DFT results

AuSn2Sb (R-3m, no. 166), biaxially strained by +2% in the (0001) plane | SCAN+rVV10 | density of states N(E) averaged over approximately E_F ± 0.2 eV: 0.465 states/eV per atom | average v_F: 9.298 10⁵ m/s | ΔE vs. the undeformed cell: 4.095 meV/atom | average in-plane stress (tensile positive): 1.264 GPa